First-principles data

SOGGA11-X gives a N-for-O substitution (N_O) (site 6 of 8) in HfTi₂GeO₈ (Pmm2) (1 out of 32) a calculated widest gap near the Fermi level of 5.330 eV, a calculated gap between filled and empty levels of 5.330 eV, a net spin moment of the cell of 1 μB and a largest spin moment on one atom of 0.609 μB.